Relaxed structures from a DFT study of these cases:
- C on O's site with added H near the interface of amorphous SiO2 on amorphous InGaZnO4 (model 2)
- C on O's site near the interface of amorphous SiO2 on amorphous InGaZnO4 (model 2)

They can include metastable forms and reference structures, such as a clean host or a free molecule. Learned potentials proposed many of the starting structures, and made any amorphous part.

A periodic cell (CGa20HIn20O149Si35Zn20, charge -1), relaxed in r2SCAN:
246
Lattice="11 0 0 0 11 0 0 0 26.7144" pbc="T T T"
O 6.986 1.45 0.129
In 8.409 5.809 0.112
O 3.509 9.034 0.145
In 10.997 9.012 0.058
Zn 9.018 1.124 0.214
O 7.232 3.962 0.53
Zn 10.701 3.494 0.625
O 6.707 6.936 0.742
O 6.802 9.514 0.904
O 9.745 10.512 0.973
Zn 5.938 0.231 1.101
Ga 2.54 10.506 1.103
Zn 2.662 7.544 1.247
O 9.719 7.758 1.255
Zn 2.329 2.531 1.739
O 3.96 6.219 1.679
O 4.223 0.023 1.796
O 9.504 2.368 1.753
O 1.429 9.159 1.805
O 0.992 4.046 2.026
O 1.612 0.827 2.142
O 9.072 5.298 2.085
Zn 10.702 6.523 2.346
In 8.488 9.188 2.256
Zn 10.546 0.705 2.436
In 7.876 3.404 2.568
In 5.716 6.642 2.589
O 3.556 3.319 2.913
O 1.488 6.812 2.913
In 2.84 5.223 3.192
O 6.567 1.926 3.269
O 7.472 7.607 3.45
Ga 4.541 10.226 3.464
O 8.923 10.781 3.514
O 6.735 5.036 3.625
Ga 1.616 8.563 3.636
O 3.52 8.718 3.688
O 6.345 10.143 3.731
In 0.062 3.598 3.834
Ga 8.484 5.942 3.833
Zn 4.798 2.359 3.997
O 0.135 1.611 4.212
Zn 1.892 0.807 4.276
Ga 7.328 0.629 4.401
O 9.115 4.03 4.363
O 4.428 6.24 4.409
O 10.075 6.699 4.384
O 3.836 0.599 4.472
O 0.898 9.992 4.603
Zn 10.061 0.075 5.139
O 1.56 4.62 5.056
Zn 6.864 8.645 5.12
Ga 5.713 5.123 5.321
Ga 3.705 7.695 5.462
O 1.781 7.759 5.517
O 8.598 1.321 5.592
O 4.552 3.614 5.562
O 5.012 8.991 5.96
Ga 2.759 3.585 6.141
In 0.229 6.335 6.11
O 6.63 6.722 6.102
O 8.294 9.559 6.077
O 6.143 0.946 6.161
O 2.342 1.768 6.249
In 8.986 3.211 6.379
O 7.017 4.21 6.388
In 4.273 0.066 6.503
Ga 1.069 9.47 6.456
O 10.967 10.961 6.909
O 9.513 5.282 7.007
O 3.949 6.644 7.028
Zn 6.098 2.668 7.218
O 2.676 9.858 7.24
Zn 7.815 0.356 7.253
O 10.881 2.999 7.292
Ga 7.711 5.784 7.314
Ga 0.884 1.465 7.421
O 10.858 8.308 7.416
Zn 5.548 7.694 7.506
Ga 9.044 8.837 7.562
O 2.81 4.095 7.888
O 7.98 2.211 8.069
O 1.022 6.076 8.137
O 8.266 7.37 8.32
Ga 2.929 5.938 8.368
O 4.434 0.578 8.563
Zn 10.851 4.476 8.573
O 8.332 10.101 8.765
Zn 3.288 2.53 8.97
O 5.391 3.057 8.95
O 6.995 5.418 9.024
O 1.653 1.404 9.089
O 5.4 8.706 9.053
Ga 0.625 7.79 9.23
In 3.522 9.691 9.156
O 2.54 7.725 9.528
Ga 8.556 2.662 9.746
O 4.086 5.722 9.843
Ga 8.661 6.159 9.815
O 9.312 4.376 9.871
Ga 5.587 4.624 9.916
O 0.474 9.558 9.996
Zn 9.816 10.571 9.982
O 9.933 1.484 10.062
H 1.155 4.761 10.084
O 10.315 7.042 10.274
In 7.011 8.941 10.306
In 5.309 1.328 10.376
Ga 0.617 2.141 10.467
C 1.011 3.984 10.843
O 3.849 2.695 10.9
O 3.477 10.607 11.021
O 7.349 2.133 11.082
Ga 3.694 7.082 11.147
O 7.883 7.14 11.187
O 6.085 10.617 11.315
O 8.722 9.754 11.505
Ga 2.752 3.915 11.687
O 5.96 4.757 11.733
In 1.535 10.199 11.678
O 5.301 7.879 11.865
O 0.858 1.162 12.043
Zn 10.839 4.752 12.18
In 9.672 7.977 12.242
O 3.075 5.725 12.335
O 2.69 8.312 12.253
In 7.642 0.399 12.433
Zn 6.947 3.393 12.654
In 4.386 9.681 12.72
In 6.702 6.426 12.776
O 10.772 6.419 13.045
Zn 1.525 7.063 13.182
O 0.288 9.178 13.237
O 6.241 1.842 13.517
O 2.721 3.389 13.477
O 8.1 4.726 13.572
O 10.378 3.449 13.742
O 8.151 7.625 13.845
O 2.439 10.577 13.763
O 8.961 0.704 13.889
In 1.033 2.101 13.861
O 5.603 10.475 14.177
In 3.542 5.084 14.288
Si 1.144 9.904 14.435
O 5.346 6.248 14.451
Si 9.175 4.085 14.636
Si 5.648 0.982 14.763
O 0.188 0.097 15.021
O 2.222 6.493 15.113
Si 9.55 10.99 15.174
O 4.204 1.534 15.264
Si 8.18 8.127 15.38
O 9.031 9.487 15.397
O 8.27 3.043 15.498
O 4.052 8.265 15.633
O 1.675 2.461 15.739
Si 5.332 7.276 15.734
O 1.459 8.921 15.676
O 9.855 5.007 15.812
O 6.62 8.207 15.849
Si 2.541 7.789 16.038
O 6.623 1.101 16.075
Si 3.201 2.423 16.137
O 3.924 3.994 16.175
O 9.217 0.798 16.53
Si 7.989 1.842 16.529
O 8.833 7.22 16.534
O 5.111 6.256 16.985
Si 9.403 5.841 17.117
Si 4.677 4.771 17.441
O 2.532 7.577 17.631
O 3.201 1.982 17.686
O 5.94 3.922 17.894
O 7.958 2.399 18.05
O 8.281 5.057 17.987
O 10.574 6.211 18.178
O 0.77 0.811 18.41
Si 7.416 3.824 18.555
O 3.645 4.854 18.657
Si 2.04 1.804 18.784
Si 2.584 7.952 19.199
O 1.41 3.215 19.264
O 9.888 9.799 19.257
O 3 9.488 19.47
Si 10.87 0.083 19.558
Si 10.87 6.575 19.732
O 1.148 7.556 19.807
O 2.902 1.117 19.979
O 3.665 7.072 20.001
Si 3.808 5.48 20.149
O 7.367 3.853 20.167
O 9.929 1.164 20.343
O 0.135 5.171 20.521
O 9.702 7.454 20.454
Si 2.568 10.641 20.533
Si 9.303 9.018 20.603
O 0.969 10.546 20.637
Si 1.272 4.016 20.665
O 5.267 5.265 20.735
O 2.664 4.771 21.036
O 7.708 9.081 20.956
Si 6.482 4.447 21.387
Si 9.396 0.621 21.785
O 1.003 2.885 21.79
O 9.829 10.011 21.833
O 7.773 0.568 21.885
O 3.205 10.515 21.983
O 5.829 3.244 22.244
Si 7.249 10.039 22.217
O 7.329 5.458 22.286
O 5.658 9.892 22.317
O 10.04 1.546 22.935
Si 4.408 10.615 23.032
Si 0.471 2.279 23.184
O 4.89 1.101 23.423
O 9.62 5.004 23.414
O 8.786 7.418 23.36
Si 8.256 5.887 23.538
Si 5.299 2.64 23.625
O 7.859 9.763 23.701
O 1.385 1.219 24.021
O 3.938 3.365 24.185
O 0.478 3.49 24.234
O 0.943 6.01 24.281
Si 8.868 8.679 24.379
O 3.875 9.9 24.365
Si 10.778 4.901 24.513
O 6.464 2.857 24.742
O 3.227 7.337 24.803
O 10.319 9.153 24.825
O 7.565 5.654 24.947
Si 2.06 6.372 25.396
O 5.582 8.34 25.45
Si 3.997 8.655 25.377
Si 1.206 1.258 25.652
Si 3.456 3.517 25.723
O 8.151 8.219 25.785
O 2.75 4.955 25.919
O 10.236 4.908 26.059
O 10.782 1.819 26.18
O 2.375 2.357 26.248
O 1.542 10.798 26.249
Si 6.373 2.916 26.367
O 1.305 7.147 26.592
Si 6.734 8.284 26.552
O 4.762 3.17 26.66

A periodic cell (CGa20HIn20O149Si35Zn20, charge +1), relaxed in r2SCAN:
246
Lattice="11 0 0 0 11 0 0 0 26.7144" pbc="T T T"
In 10.996 9.009 0.03
O 6.994 1.464 0.147
In 8.425 5.807 0.105
Zn 9.028 1.141 0.217
O 3.537 9.008 0.153
Zn 10.738 3.497 0.62
O 7.248 3.966 0.562
O 6.712 6.91 0.741
Zn 5.89 0.171 0.925
O 6.789 9.481 0.887
O 9.742 10.514 0.964
Ga 2.558 10.473 1.073
Zn 2.68 7.514 1.226
O 9.736 7.766 1.26
Zn 2.383 2.518 1.7
O 3.969 6.185 1.689
O 4.237 0.029 1.77
O 9.561 2.376 1.801
O 1.449 9.142 1.804
O 1.043 4.036 2.027
O 1.63 0.812 2.116
O 9.098 5.31 2.102
In 8.493 9.198 2.224
Zn 10.728 6.532 2.329
Zn 10.578 0.687 2.41
In 7.922 3.425 2.578
In 5.74 6.607 2.577
O 1.505 6.79 2.939
O 3.512 3.258 3.02
In 2.852 5.196 3.182
O 6.63 1.99 3.368
O 7.482 7.614 3.438
Ga 4.592 10.231 3.429
O 8.976 10.77 3.516
Ga 1.657 8.548 3.612
O 6.787 5.043 3.667
O 3.566 8.717 3.682
O 6.39 10.166 3.734
In 0.103 3.544 3.808
Ga 8.52 5.971 3.833
Zn 4.849 2.36 4.024
Zn 1.96 0.741 4.143
O 0.233 1.575 4.267
Ga 7.409 0.632 4.373
O 9.188 4.04 4.391
O 4.476 6.216 4.409
O 10.09 6.738 4.416
O 3.872 0.584 4.467
O 0.948 9.961 4.609
Zn 10.128 0.051 5.124
O 1.593 4.59 5.096
Zn 6.894 8.653 5.069
Ga 5.77 5.132 5.351
Ga 3.759 7.679 5.424
O 1.839 7.735 5.536
O 8.654 1.29 5.617
O 4.616 3.614 5.637
O 5.049 8.986 5.944
Ga 2.821 3.566 6.131
In 0.268 6.306 6.091
O 8.323 9.492 6.075
O 6.182 0.911 6.242
O 6.725 6.703 6.158
O 2.522 1.738 6.394
In 9.053 3.216 6.37
O 7.064 4.194 6.441
Ga 1.127 9.403 6.441
In 4.288 0.069 6.505
O 0.005 10.88 6.933
O 4.08 6.61 6.997
O 9.605 5.278 7.095
Zn 7.878 0.305 7.228
Zn 6.15 2.628 7.234
O 10.979 2.926 7.161
Ga 0.948 1.377 7.344
Ga 7.808 5.736 7.339
O 2.709 9.832 7.274
O 10.893 8.26 7.444
Zn 5.624 7.761 7.457
Ga 9.068 8.738 7.528
O 2.735 4.075 7.944
O 8.094 2.199 8.067
O 1.212 6.141 8.111
Zn 0.668 4.228 8.365
Ga 3.101 5.97 8.368
O 8.236 7.339 8.436
O 4.398 0.595 8.613
O 8.467 10.067 8.724
Zn 3.33 2.392 8.881
O 5.411 3.004 8.983
O 5.488 8.726 9.041
O 1.529 1.47 9.103
O 7.397 5.045 9.129
Ga 0.769 7.76 9.209
In 3.583 9.673 9.171
O 2.702 7.674 9.594
Ga 8.533 2.671 9.736
Zn 10.091 10.405 9.744
Ga 5.766 4.578 9.842
O 4.321 5.727 9.788
Ga 8.89 6.091 9.826
O 0.788 9.556 9.966
O 9.563 4.243 10.156
In 7.17 8.798 10.238
O 9.734 1.303 10.328
H 0.536 4.973 10.252
O 10.457 7.024 10.261
In 5.276 1.249 10.513
Ga 0.477 2.12 10.466
C 0.002 4.035 10.472
O 3.643 2.568 10.852
O 7.315 2.226 11.079
Ga 3.793 7.087 11.147
O 3.693 10.631 11.067
O 7.977 6.928 11.218
O 8.987 9.539 11.337
O 6.389 10.58 11.276
O 5.724 4.553 11.783
O 5.472 7.79 11.79
In 1.722 10.268 11.754
In 8.237 0.427 11.886
Ga 3.816 3.965 11.94
O 0.898 1.218 11.979
O 3.148 5.72 12.258
In 9.732 7.827 12.299
O 2.905 8.414 12.325
Zn 0.006 4.618 12.399
In 4.755 9.629 12.625
Zn 6.972 3.226 12.814
In 6.719 6.277 12.808
O 10.998 6.373 13.014
Zn 1.584 7.344 13.25
O 0.384 9.129 13.263
O 5.662 2.024 13.356
O 2.83 3.487 13.433
O 8.132 4.606 13.512
O 8.594 0.71 13.824
O 10.454 3.379 13.794
O 8.208 7.411 13.845
O 2.188 10.902 13.83
In 1.26 2.006 13.854
O 5.406 10.559 14.258
In 3.303 5.217 14.425
O 5.226 6.272 14.403
Si 1 10.04 14.497
Si 9.226 4.044 14.649
Si 5.381 1.115 14.67
O 10.914 0.168 14.944
Si 9.285 10.986 15.067
O 2.093 6.702 15.162
O 8.998 9.41 15.168
O 3.937 1.56 15.292
Si 8.165 8.054 15.335
O 8.332 3.018 15.502
O 4.027 8.338 15.624
O 1.589 2.74 15.703
Si 5.276 7.311 15.69
O 6.592 8.206 15.702
O 9.83 5.075 15.761
O 1.463 9.15 15.757
O 6.378 1.392 15.937
Si 2.514 7.977 16.107
Si 3.083 2.549 16.201
O 3.861 4.087 16.217
O 8.852 0.638 16.466
Si 7.807 1.862 16.495
O 8.784 7.243 16.568
O 5.079 6.324 16.962
Si 9.387 5.853 17.121
Si 4.636 4.86 17.479
O 3.064 2.074 17.721
O 2.538 7.713 17.678
O 5.894 4.004 17.911
O 7.83 2.389 18.02
O 8.283 5.017 17.95
O 10.551 6.229 18.181
O 0.68 0.881 18.451
Si 7.37 3.836 18.556
O 3.598 4.957 18.683
Si 1.939 1.876 18.849
O 1.321 3.293 19.306
Si 2.554 8.029 19.269
O 9.838 9.848 19.278
Si 10.801 0.134 19.608
O 2.967 9.559 19.554
Si 10.828 6.623 19.742
O 1.101 7.611 19.81
O 2.829 1.195 20.021
O 3.623 7.132 20.068
O 7.334 3.876 20.162
Si 3.765 5.537 20.199
O 9.854 1.202 20.396
O 9.641 7.493 20.434
O 0.085 5.242 20.567
Si 9.245 9.054 20.612
Si 2.512 10.721 20.596
Si 1.212 4.082 20.715
O 0.913 10.613 20.681
O 5.228 5.282 20.762
O 7.652 9.114 20.963
O 2.618 4.819 21.072
Si 6.454 4.46 21.395
Si 9.344 0.639 21.84
O 0.945 2.937 21.828
O 9.775 10.027 21.857
O 7.724 0.585 21.959
O 3.151 10.619 22.046
Si 7.196 10.048 22.24
O 5.822 3.245 22.253
O 7.316 5.46 22.291
O 5.602 9.91 22.323
O 10.015 1.548 22.989
Si 4.38 10.648 23.066
Si 0.444 2.29 23.212
O 9.606 4.978 23.433
O 8.799 7.401 23.363
O 4.904 1.109 23.498
Si 8.248 5.877 23.541
Si 5.308 2.655 23.645
O 7.801 9.725 23.719
O 1.38 1.228 24.029
O 3.947 3.386 24.2
O 0.47 3.482 24.289
O 0.927 6.009 24.284
Si 8.854 8.669 24.37
O 3.864 9.905 24.394
Si 10.768 4.898 24.526
O 6.471 2.887 24.765
O 3.217 7.327 24.8
O 10.297 9.177 24.815
O 7.557 5.649 24.955
Si 2.049 6.365 25.391
O 5.583 8.305 25.433
Si 4 8.636 25.367
Si 1.216 1.251 25.656
Si 3.462 3.526 25.732
O 8.164 8.19 25.792
O 2.732 4.952 25.938
O 10.243 4.916 26.083
O 10.803 1.81 26.22
O 1.546 10.781 26.242
O 2.396 2.343 26.266
Si 6.377 2.936 26.385
Si 6.734 8.247 26.532
O 1.303 7.146 26.596
O 4.764 3.188 26.687

A periodic cell (CGa20HIn20O149Si35Zn20, charge +2, net moment 1 μB), relaxed in r2SCAN:
246
Lattice="11 0 0 0 11 0 0 0 26.7144" pbc="T T T"
In 10.979 9.022 0.007
In 8.422 5.819 0.092
O 3.531 9.02 0.132
Zn 9.013 1.161 0.202
O 6.985 1.483 0.161
Zn 10.739 3.507 0.587
O 7.231 3.984 0.559
O 6.704 6.916 0.73
Zn 5.866 0.169 0.879
O 6.762 9.484 0.872
Ga 2.543 10.487 1.042
O 9.723 10.531 0.952
Zn 2.663 7.533 1.196
O 9.715 7.783 1.24
O 4.215 0.053 1.739
Zn 2.372 2.531 1.686
O 3.938 6.202 1.678
O 9.566 2.408 1.806
O 1.441 9.152 1.777
O 1.037 4.063 2
O 1.607 0.825 2.093
O 9.087 5.328 2.098
In 8.471 9.216 2.199
Zn 10.707 6.557 2.307
Zn 10.562 0.696 2.385
In 7.903 3.444 2.56
In 5.71 6.632 2.554
O 1.467 6.811 2.954
O 3.456 3.266 3.055
In 2.812 5.214 3.156
O 6.611 2.022 3.366
O 7.446 7.641 3.42
Ga 4.564 10.253 3.393
O 8.947 10.784 3.507
O 6.758 5.064 3.644
Ga 1.644 8.576 3.582
In 0.051 3.557 3.748
O 3.55 8.735 3.674
O 6.356 10.188 3.722
Ga 8.484 6.001 3.808
Zn 4.83 2.379 4.01
Zn 1.931 0.765 4.108
O 0.21 1.602 4.256
O 3.839 0.604 4.434
Ga 7.382 0.649 4.351
O 9.163 4.07 4.396
O 4.439 6.229 4.404
O 10.028 6.797 4.412
O 0.929 9.977 4.577
Zn 6.866 8.684 5.044
Zn 10.105 0.089 5.096
O 1.535 4.617 5.085
Ga 5.753 5.153 5.322
Ga 3.737 7.695 5.416
O 1.818 7.764 5.545
O 8.615 1.299 5.614
O 4.606 3.638 5.647
O 5.019 9.006 5.945
In 0.246 6.347 6.028
Ga 2.79 3.604 6.092
O 6.706 6.711 6.12
O 8.241 9.552 6.105
O 6.135 0.949 6.205
O 2.506 1.781 6.385
In 9.023 3.2 6.358
O 7.065 4.221 6.428
Ga 1.087 9.425 6.411
In 4.251 0.088 6.455
O 10.973 10.897 6.887
O 4.051 6.648 7.014
O 9.638 5.262 7.113
Zn 7.802 0.326 7.218
Zn 6.101 2.666 7.174
O 10.918 2.885 7.201
Ga 0.938 1.365 7.335
Ga 7.832 5.752 7.278
O 2.655 9.892 7.264
Zn 5.631 7.776 7.429
O 10.832 8.289 7.422
Ga 9.023 8.807 7.541
O 2.665 4.138 7.903
O 8.016 2.212 8.09
O 1.151 6.188 8.121
Zn 0.526 4.345 8.211
O 8.17 7.353 8.343
Ga 3.044 6.008 8.361
O 4.406 0.624 8.557
Zn 3.3 2.47 8.794
O 8.326 10.057 8.778
O 5.385 3.094 8.934
O 5.407 8.702 9.034
O 1.601 1.462 9.062
O 7.458 5.041 9.143
In 3.553 9.707 9.129
Ga 0.658 7.798 9.184
O 2.607 7.721 9.587
Ga 8.51 2.525 9.787
Ga 5.774 4.654 9.8
O 4.259 5.736 9.821
Ga 8.766 6.245 9.795
O 0.497 9.533 10.014
Zn 9.807 10.475 9.978
O 9.867 1.376 10.154
O 10.336 7.065 10.245
C 10.998 4.049 10.34
In 7.01 8.942 10.276
In 5.245 1.335 10.361
Ga 0.542 2.122 10.389
O 9.615 4.212 10.478
H 0.521 4.968 10.641
O 3.631 2.632 10.791
O 3.482 10.626 11.005
O 7.28 2.159 11.123
Ga 3.675 7.146 11.137
O 7.849 7.043 11.194
O 6.063 10.629 11.279
O 8.668 9.705 11.53
In 1.541 10.242 11.671
Ga 3.792 4.067 11.832
O 5.754 4.62 11.774
O 5.307 7.906 11.82
O 0.936 1.264 11.949
O 3.089 5.748 12.274
In 9.637 7.999 12.283
O 2.733 8.381 12.323
In 7.541 0.348 12.5
Zn 10.139 4.751 12.524
Zn 7.005 3.358 12.741
In 4.41 9.715 12.693
In 6.576 6.469 12.763
O 10.832 6.426 12.884
Zn 1.494 7.204 13.236
O 0.323 9.171 13.251
O 3.099 3.408 13.41
O 6.153 1.88 13.544
O 8.33 4.54 13.555
O 2.308 10.804 13.743
In 1.362 2.061 13.761
O 10.512 3.303 13.811
O 8.146 7.469 13.823
O 8.837 0.634 13.951
O 5.608 10.505 14.142
In 3.373 5.142 14.441
O 5.283 6.233 14.433
Si 1.096 9.998 14.46
Si 5.589 0.999 14.798
Si 9.307 3.868 14.779
O 0.094 0.126 15.048
O 2.12 6.607 15.13
Si 9.477 10.904 15.208
O 4.129 1.493 15.291
O 9.097 9.337 15.302
Si 8.195 8.009 15.362
O 1.756 2.721 15.605
O 8.323 2.897 15.581
O 4.063 8.266 15.61
Si 5.335 7.27 15.731
O 1.53 9.053 15.68
O 6.632 8.193 15.773
O 9.952 4.88 15.871
O 6.531 1.101 16.115
Si 2.547 7.881 16.083
Si 3.218 2.482 16.172
O 4 4.009 16.209
O 8.789 7.049 16.486
O 9.069 0.587 16.606
Si 7.93 1.721 16.633
O 5.146 6.268 16.983
Si 9.455 5.749 17.162
Si 4.731 4.79 17.495
O 3.099 1.99 17.676
O 2.552 7.645 17.653
O 5.994 3.939 17.924
O 8.385 4.92 18.03
O 7.911 2.298 18.13
O 10.601 6.242 18.18
O 0.706 0.847 18.416
Si 7.445 3.76 18.629
O 3.657 4.875 18.662
Si 1.97 1.83 18.817
Si 2.591 7.988 19.247
O 1.368 3.258 19.268
O 9.85 9.815 19.257
O 3.009 9.518 19.517
Si 10.825 0.098 19.575
Si 10.868 6.606 19.754
O 1.147 7.585 19.818
O 2.858 1.152 19.986
O 3.67 7.082 20.014
O 7.381 3.819 20.225
Si 3.803 5.49 20.17
O 9.892 1.18 20.362
O 9.681 7.474 20.445
O 0.117 5.205 20.542
Si 9.268 9.034 20.606
O 0.941 10.559 20.631
Si 2.539 10.677 20.561
Si 1.247 4.044 20.683
O 5.269 5.245 20.72
O 2.65 4.785 21.041
O 7.674 9.091 20.95
Si 6.469 4.441 21.416
Si 9.362 0.63 21.804
O 0.975 2.906 21.797
O 9.797 10.02 21.838
O 7.74 0.576 21.904
O 3.158 10.587 22.018
Si 7.205 10.046 22.209
O 5.81 3.243 22.267
O 7.299 5.475 22.298
O 5.612 9.913 22.292
O 10.019 1.549 22.953
Si 4.385 10.637 23.041
Si 0.448 2.285 23.185
O 9.591 4.984 23.415
O 8.795 7.412 23.357
O 4.893 1.101 23.485
Si 8.241 5.891 23.538
Si 5.29 2.645 23.65
O 7.803 9.743 23.696
O 1.375 1.229 24.017
O 3.927 3.375 24.201
O 0.462 3.485 24.253
O 0.915 6.013 24.266
Si 8.847 8.686 24.355
O 3.865 9.897 24.369
Si 10.758 4.899 24.5
O 6.449 2.884 24.772
O 3.201 7.325 24.792
O 10.289 9.197 24.799
O 7.551 5.662 24.952
Si 3.992 8.633 25.346
Si 2.03 6.367 25.379
O 5.572 8.294 25.414
Si 1.198 1.258 25.639
Si 3.443 3.53 25.729
O 8.154 8.212 25.779
O 2.711 4.955 25.933
O 10.234 4.919 26.06
O 10.784 1.819 26.203
O 1.522 10.786 26.224
O 2.376 2.347 26.264
Si 6.358 2.949 26.389
Si 6.721 8.248 26.514
O 1.28 7.149 26.583
O 4.743 3.198 26.695

A periodic cell (CGa20HIn20O149Si35Zn20, charge +3), relaxed in r2SCAN:
246
Lattice="11 0 0 0 11 0 0 0 26.7144" pbc="T T T"
In 8.434 5.829 0.071
O 3.539 9.027 0.132
Zn 9.029 1.153 0.189
O 7.009 1.483 0.18
Zn 10.768 3.511 0.575
O 7.254 3.984 0.557
O 6.707 6.914 0.72
Zn 5.87 0.163 0.872
O 6.773 9.482 0.862
O 9.732 10.516 0.92
Ga 2.554 10.48 1.058
Zn 2.686 7.536 1.196
O 9.735 7.765 1.207
Zn 2.409 2.513 1.693
O 3.94 6.191 1.687
O 4.224 0.06 1.761
O 1.46 9.14 1.798
O 9.633 2.414 1.863
O 1.081 4.064 1.991
O 1.609 0.818 2.132
O 9.107 5.33 2.092
In 8.491 9.19 2.163
Zn 10.739 6.561 2.282
Zn 10.592 0.65 2.36
In 7.926 3.455 2.545
In 5.723 6.616 2.547
O 1.474 6.798 3.007
O 3.445 3.234 3.119
In 2.823 5.197 3.158
O 6.647 2.02 3.356
O 7.45 7.64 3.403
Ga 4.588 10.262 3.417
O 9.017 10.753 3.473
Ga 1.679 8.578 3.598
In 0.045 3.502 3.685
O 6.785 5.059 3.655
O 3.585 8.733 3.69
O 6.388 10.192 3.727
Ga 8.5 6.012 3.791
Zn 4.872 2.362 4.029
Zn 1.961 0.775 4.144
Ga 7.463 0.631 4.267
O 0.254 1.612 4.372
O 9.196 4.075 4.397
O 4.468 6.207 4.407
O 10.021 6.848 4.387
O 3.866 0.599 4.479
O 0.959 9.968 4.621
Zn 6.892 8.668 5.038
Zn 10.153 0.051 5.106
O 1.522 4.583 5.151
Ga 5.789 5.145 5.341
Ga 3.79 7.679 5.419
O 8.637 1.255 5.58
O 1.873 7.761 5.571
O 4.653 3.616 5.665
In 0.279 6.378 5.944
O 5.064 8.99 5.962
Ga 2.845 3.573 6.087
O 6.753 6.696 6.145
O 8.306 9.504 6.076
O 6.144 0.942 6.279
In 9.042 3.164 6.315
O 2.506 1.769 6.447
In 4.282 0.084 6.513
O 7.098 4.194 6.457
Ga 1.145 9.417 6.451
O 4.117 6.612 7.01
O 10.999 10.869 6.954
O 9.707 5.266 7.068
Zn 7.812 0.259 7.174
Zn 6.114 2.646 7.249
Ga 7.882 5.723 7.284
O 2.705 9.885 7.308
Ga 0.947 1.354 7.388
O 10.821 2.816 7.429
O 10.907 8.251 7.45
Zn 5.658 7.775 7.457
Ga 9.089 8.756 7.506
O 2.726 4.092 7.913
Zn 0.62 4.39 7.932
O 8.056 2.148 8.027
O 1.248 6.155 8.182
Ga 3.139 5.963 8.37
O 8.232 7.33 8.365
O 4.406 0.648 8.655
O 8.448 10.037 8.739
Zn 3.335 2.424 8.858
O 5.44 3.036 9.043
O 1.553 1.458 9.15
O 5.473 8.704 9.077
O 7.545 4.99 9.158
Ga 0.794 7.76 9.221
In 3.6 9.735 9.191
O 2.746 7.714 9.601
Ga 8.494 2.51 9.691
O 4.346 5.709 9.816
Ga 8.857 6.226 9.79
Zn 10.073 10.33 9.759
Ga 5.853 4.608 9.86
O 0.785 9.531 10.012
O 9.739 1.243 10.338
O 9.693 4.13 10.282
O 10.458 6.999 10.255
In 7.146 8.857 10.273
Ga 0.493 2.003 10.509
In 5.224 1.315 10.603
C 10.895 3.934 10.59
H 0.42 4.875 10.846
O 3.551 2.654 10.868
O 7.347 2.22 11.1
Ga 3.883 7.186 11.094
O 3.693 10.705 11.104
O 7.983 6.95 11.23
O 6.386 10.622 11.31
O 8.988 9.515 11.368
Ga 3.698 4.136 11.814
O 5.729 4.584 11.79
O 5.537 7.848 11.803
In 1.737 10.249 11.795
In 8.255 0.409 11.925
O 0.868 1.161 12.051
O 3.284 5.875 12.297
In 9.775 7.789 12.318
O 2.971 8.495 12.313
In 4.798 9.678 12.637
Zn 6.906 3.222 12.797
In 6.749 6.277 12.818
O 0.196 6.371 12.857
O 5.574 1.983 13.213
Zn 1.706 7.422 13.248
O 2.413 3.775 13.289
O 0.374 9.107 13.283
Zn 0.623 4.728 13.514
O 8.052 4.529 13.59
O 10.41 3.295 13.792
O 8.525 0.58 13.88
O 8.283 7.337 13.858
O 2.126 10.879 13.925
In 1.234 1.884 13.953
O 5.264 10.612 14.322
In 3.468 5.263 14.416
O 5.312 6.306 14.429
Si 5.269 1.186 14.607
Si 0.934 9.994 14.564
Si 9.174 3.953 14.669
O 10.856 0.14 15.027
O 3.811 1.767 15.102
O 2.126 6.663 15.135
Si 9.222 10.884 15.134
O 9.115 9.281 15.229
Si 8.189 7.979 15.354
O 8.407 2.9 15.584
O 4.013 8.338 15.598
O 6.616 8.284 15.632
O 1.556 2.947 15.658
O 9.861 5.033 15.7
Si 5.309 7.376 15.705
O 1.415 9.073 15.786
O 6.242 1.54 15.863
Si 2.515 7.938 16.121
Si 3.038 2.673 16.179
O 3.893 4.16 16.212
O 8.624 0.471 16.495
Si 7.695 1.789 16.515
O 8.645 7.076 16.588
O 5.117 6.395 16.974
Si 9.418 5.758 17.117
Si 4.685 4.927 17.496
O 3.027 2.061 17.635
O 2.575 7.663 17.68
O 5.962 4.085 17.873
O 7.691 2.268 18.048
O 8.446 4.809 17.97
O 10.586 6.241 18.119
O 0.666 0.876 18.405
Si 7.386 3.759 18.578
O 3.626 4.963 18.676
Si 1.93 1.861 18.808
O 9.84 9.838 19.238
O 1.333 3.283 19.269
Si 2.568 8.011 19.276
O 2.982 9.542 19.533
Si 10.799 0.125 19.577
Si 10.832 6.615 19.704
O 1.104 7.602 19.788
O 2.853 1.177 19.942
O 3.628 7.118 20.087
O 7.324 3.826 20.174
Si 3.768 5.523 20.211
O 9.855 1.196 20.363
O 9.633 7.48 20.377
O 0.079 5.225 20.513
Si 9.24 9.043 20.572
O 0.926 10.618 20.637
Si 2.525 10.72 20.558
Si 1.205 4.065 20.685
O 5.229 5.251 20.76
O 7.648 9.103 20.926
O 2.608 4.798 21.054
Si 6.45 4.432 21.403
Si 9.342 0.626 21.806
O 0.936 2.922 21.799
O 9.778 10.014 21.814
O 7.722 0.576 21.919
O 3.153 10.659 22.013
Si 7.186 10.042 22.199
O 5.818 3.225 22.265
O 7.315 5.446 22.275
O 5.592 9.908 22.288
O 10.015 1.528 22.963
Si 4.376 10.645 23.04
Si 0.438 2.278 23.187
O 8.795 7.396 23.336
O 9.605 4.975 23.41
O 4.911 1.088 23.522
Si 8.246 5.873 23.518
Si 5.307 2.635 23.655
O 7.79 9.722 23.682
O 1.373 1.224 24.023
O 3.946 3.37 24.211
O 0.46 3.47 24.269
O 0.928 6.002 24.277
Si 8.843 8.671 24.331
O 3.834 9.885 24.351
Si 10.766 4.891 24.499
O 6.467 2.877 24.778
O 3.21 7.313 24.81
O 10.287 9.184 24.773
O 7.557 5.649 24.936
Si 3.99 8.636 25.34
Si 2.042 6.351 25.39
O 5.573 8.309 25.405
Si 1.208 1.254 25.644
Si 3.461 3.52 25.736
O 8.157 8.198 25.765
O 2.72 4.939 25.948
O 10.243 4.917 26.062
O 10.796 1.816 26.222
O 1.523 10.784 26.245
O 2.393 2.333 26.278
Si 6.376 2.944 26.392
Si 6.724 8.247 26.499
O 1.294 7.137 26.599
O 4.76 3.188 26.709
In 10.995 9.01 26.686
